Crystal  Symmetry  Case  Method  Result
trigonal ScZn₂Ge₃  P3m1  -  r²SCAN  density 5.73 g/cm³; energy above competing phases 52 meV/atom; cohesive energy 3.37 eV/atom; states at Fermi level 0.17 per eV per atom
Mg4(BH4)(BO3)2F  P21/c  -  HSE06  calculated band gap 5.7 eV
tetragonal Ag₄PtSe₃  I4/m  -  r2SCAN+rVV10  magnetic moment 0.0 μB per atom
hexagonal ZnRu₂O₅  P6₃/mmc  -  r²SCAN  formation energy -1.0 eV per atom
tetragonal NaLaCu₂O₄  I4/mmm  -  r2SCAN+U  magnetic moment 0.0 μB per atom
tetragonal GeRuO₄  I4₁md  -  r²SCAN  density 6.60 g/cm³; energy above competing phases 5 meV/atom; cohesive energy 5.09 eV/atom
tetragonal LiBe₄P₃  I4̄m2  (001) facet  r²SCAN  surface energy 0.4 J/m²
tetragonal Nb₂V₄InSn  P4/mmm  (100) facet  r²SCAN  surface energy 1.8 J/m²
tetragonal TiIrF₅  P4/nmm  -  r2SCAN+U  calculated band gap 0.0 eV
monoclinic FeVO₃  P2₁/c  start: HSE06  G0W0 from HSE06  band gap by G0W0 from HSE06 1.67 eV; least direct gap within one spin by G0W0 from HSE06 1.69 eV; splitting of the conduction edge between the spins by G0W0 from HSE06 1.78 eV; splitting of the valence edge between the spins by G0W0 from HSE06 1.75 eV
orthorhombic Cs₂ZnSn  Cmcm  temperature: 300, doping: 20  a constant relaxation time in r2SCAN with spin-orbit coupling  Seebeck coefficient with 10²⁰ electrons per cm³ at 300 K from the bands alone -164 μV/K; Seebeck coefficient with 10²⁰ holes per cm³ at 300 K from the bands alone 231 μV/K
tetragonal VCu  P4/nmm  -  r²SCAN  volume 13 Å³ per atom
tetradymite-type Sb₂Te₂Se  -  (0001) facet  r2SCAN+D4  ionization energy 5.0 eV
HTB-FeF₃  Cmcm  -  r2SCAN+U  calculated least direct gap 3.76 eV
monoclinic CrPoI  P2₁/m  -  r2SCAN+rVV10  bulk modulus 26 GPa
orthorhombic MgCuAl₄  Cmcm  -  r²SCAN  bulk modulus 85 GPa